Simulation summary

## PbB$_2$GeO$_6$ [R$\bar{3}$, no. 148]
r²SCAN results
remark: without LO-TO splitting
top zone-centre optical mode: 1237 cm-1

## Li$_2$RuBr$_6$ [R$\bar{3}$, no. 148]
rVV10 results
Hill shear modulus: 10.97 GPa
VRH-averaged elastic modulus E: 28.14 GPa
stiffness matrix element C11: 45.42 GPa
stiffness matrix element C12: 15.07 GPa
stiffness matrix element C13: 11.30 GPa
stiffness matrix element C33: 31.61 GPa

## Sc$_6$Zn$_2$HgAl$_3$ [Cmmm, no. 65]
PET-OMAD-S (machine-learned potential) results
S-wave velocity of the polycrystalline material: 2.821 km/s
θ$_D$^el: 350.9 K

## Mn$_5$NiSn$_2$N$_2$ [I4/mmm, no. 139]
PBEsol results
remark: doubtful
V/N: 11.5 Å³ per atom

## MgCd$_3$SeTe$_3$ [P3m1, no. 156]
PBEsol+D3(BJ) results
effective mass of electrons: 0.10 m₀

## Ni$_2$Al [P$\bar{6}$2m, no. 189]
MACE-MPA-0 (machine-learned potential) results
formation energy from the elements: -0.43 eV per atom

## Na4ZnAsP [R3m]
PET-OMat-S (machine-learned potential) results
V/N: 26.3 Å³ per atom

## Ga4AlP2BiSb2 [Cm]
TPSS results
remark: doubtful: it includes the strain energy of another functional's geometry
mixing energy relative to Ga$_4$AlP$_2$Sb$_3$ and Ga$_4$AlP$_2$Bi$_3$ in the Cm structure: 4.104 meV per atom

## Ni$_2$CuIn [P4/mmm, no. 123]
vdW-DF-cx results
mean density of states in a window of roughly ±0.2 eV centred on E$_F$: 0.354 states/eV per atom
mean Fermi speed: 4.149 10⁵ m/s

## Y$_6$Co$_4$NiPd [I4/mmm, no. 139]
r²SCAN results
lowest zone-centre optic mode frequency (negative when imaginary): 70.39 cm-1

## RuCu$_8$ [I4/mmm, no. 139], at the lattice parameters of RuNi$_8$
r²SCAN results
lowest zone-centre optic mode frequency (negative when imaginary): 158.5 cm-1

## Ti$_3$RuRh$_2$ [P4/mmm, no. 123]
PET-OMat-S (machine-learned potential) results
remark: without LO-TO splitting
top zone-centre optical mode: 275 cm-1

## TiCu$_5$ [Cmmm, no. 65], at the lattice parameters of TiPt$_5$
EAM (force field) results
remark: without LO-TO splitting
top zone-centre optical mode: 199 cm-1

## Sn$_3$Pb$_2$Si$_3$ [P3m1, no. 156], under biaxial strain of +1% in the (10$\bar{1}$0) plane, other dimensions fixed
PBEsol results
elastic strain energy: 2.204 meV per atom
mean in-plane stress σ$_∥$ (positive = tensile): 1.131 GPa

## BaCa$_3$Si$_8$ [R32, no. 155]
r²SCAN results
lowest zone-centre optic mode frequency (negative when imaginary): 71.67 cm-1

## InSBr (indium sulfide bromide) [Pmn2$_1$, no. 31]
r2SCAN+D3(BJ) results
formation energy from the elements: -0.96 eV per atom

## hafnium tin carbide MAX phase
r²SCAN results
lowest zone-centre optic mode frequency (negative when imaginary): 53.24 cm-1

## VFe4AlGe2 [R-3m]
DD-r2SCANH+SOC results
calculated smallest direct gap: 0.656 eV

## Ta$_8$Co$_3$Si [P422, no. 89]
SevenNet-l3i5 (machine-learned potential) results
bulk modulus: 206 GPa

## NaAu$_3$TiS$_4$ [P$\bar{4}$3m, no. 215]
r²SCAN results
V/N: 23.4 Å³ per atom

## YNaO$_2$ [R$\bar{3}$m, no. 166], at the lattice parameters of YCuO$_2$
PBEsol results
lowest zone-centre optic mode frequency (negative when imaginary): -190.1 cm-1
ε$_∞$ (isotropic average): 3.918
n$_∞$ (orientational average): 1.979
birefringence n$_∥$ − n$_⊥$ relative to the optic axis: -0.297

## CsKSe [P4/nmm, no. 129]
PET-OMAD-S+D3(BJ) (machine-learned potential) results
stiffness matrix element C44: 7.45 GPa
Poisson's ratio from the Hill-averaged bulk and shear moduli: 0.290
aggregate compressional wave velocity V$_P$: 2.792 km/s
S-wave velocity of the polycrystalline material: 1.518 km/s
θ$_D$^el: 153.2 K

## La$_3$ZnIn$_2$ [P4/mmm, no. 123]
PET-MAD-S 1.6 (machine-learned potential) results
lowest zone-centre optic mode frequency (negative when imaginary): 45.48 cm-1

## CsPbCl$_3$ (cesium lead trichloride) [R$\bar{3}$c, no. 167]
DD-RSH-CAM results
calculated smallest direct gap: 3.946 eV